diamond cubic Si, gallium–nickel defect pair (Ga_Si–Ni_i), charge state -1 by r²SCAN (remark: such values missed their lab check; one k-point can split like atoms by about 0.3 eV; the frozen core may make Si's shifts 10 to 20% too large) => initial-state contribution to the Si 2p XPS binding-energy shift from the pristine crystal, averaged over 3 atoms 2.4 Å from the defect centre -0.66 eV, initial-state contribution to the Si 2p XPS binding-energy shift from the pristine crystal, averaged over 3 atoms 2.8 Å from the defect centre -0.28 eV, initial-state contribution to the Si 2p XPS binding-energy shift from the pristine crystal, averaged over 3 atoms 3.2 Å from the defect centre -0.20 eV, initial-state Si 2p BE shift vs. pristine bulk (one atom, 3.9 Å from defect center) -0.61 eV, initial-state contribution to the Si 2p XPS binding-energy shift from the pristine crystal, averaged over 6 atoms 4.2 Å from the defect centre -0.33 eV
zircon (ZrSiO4), phosphorus–hydrogen defect pair (P_Si–H_i), charge state -2 by r²SCAN (remark: such values missed their lab check) => initial-state contribution to the Si 2p XPS binding-energy shift from the pristine crystal, averaged over 2 atoms 3.0 Å from the defect centre -0.45 eV, initial-state O 1s BE shift vs. pristine bulk (one atom, 3.1 Å from defect center) -0.83 eV, initial-state O 1s BE shift vs. pristine bulk (one atom, 3.2 Å from defect center) -0.46 eV, initial-state O 1s BE shift vs. pristine bulk (one atom, 3.3 Å from defect center) -0.67 eV, initial-state O 1s BE shift vs. pristine bulk (one atom, 3.4 Å from defect center) -0.72 eV, initial-state O 1s BE shift vs. pristine bulk (one atom, 4.7 Å from defect center) -0.93 eV